DFT results

HSE06 hybrid DFT run on trigonal Sn3Se2S4 (P-3m1) finished: computed least direct gap = 1.39 eV
r2SCAN meta-GGA run on Sr8Al12O21Te2 (P1) finished: formation energy = -3.00 eV/atom
r2SCANh run on trigonal Li2SnCl6 (P-31m) finished: computed least direct gap = 3.48 eV, density = 2.97 g/cm³
PBEsol, quasi-harmonic to first order run on trigonal Ti2CH (P3m1) finished: mean linear thermal expansion at 300 K by PBEsol = 5.4 10⁻⁶/K, mean linear thermal expansion from 300 to 1000 K by PBEsol = 7.9 10⁻⁶/K, mean Grüneisen parameter at 300 K by PBEsol = 1.05
r2SCAN meta-GGA run on orthorhombic KSnAs (Pmn21) finished: density = 4.00 g/cm³, cohesive energy = 2.78 eV/atom
r2SCAN+rVV10 run on tetragonal beryllium diazide (P42/m) finished: computed band gap = 4.79 eV
r2SCAN meta-GGA run on tetragonal NaCaPd2H4 (P4/mmm) finished: phonon-limited resistivity at 300 K along the best direction in r2SCAN = 4.40 μΩ cm, ratio of the highest to the lowest resistivity by direction in r2SCAN = 4.23, phonon-limited resistivity at 77 K by Ziman's formula in r2SCAN = 0.53 μΩ cm, rise of the phonon-limited resistivity with temperature at 300 K = 0.64 % per K, Drude lifetime of the electrons at 300 K in r2SCAN = 26.7 fs, plasma energy in r2SCAN = 5.57 eV
r2SCAN meta-GGA run on trigonal CaThBe2Si2 (P-3m1) finished: volume = 19.1 Å³/atom